## amorphous InGaZnO4 quenched at 3 K/ps, O atom (neighbours Zn at 1.99 Å (which has 4 O), Zn at 2.00 Å (4 O), Ga at 2.06 Å (5 O), In at 2.25 Å (5 O); 2.3 Å from the defect) at an O vacancy (charge +2; the missing O was bonded to 1 In, 1 Ga and 2 Zn; nearest metals Zn at 1.8 Å, Zn at 1.8 Å, Ga at 2.7 Å, In at 3.0 Å and Zn at 3.0 Å)
r2SCAN ΔSCF results
remark: not checked against measurements; a learned potential made the glass; includes a lasting rearrangement of the glass; without the cell's charged background, about 0.2 eV higher per unit of positive charge
O 1s core-level binding energy shift relative to the O average in the defect-free film: 0.44 eV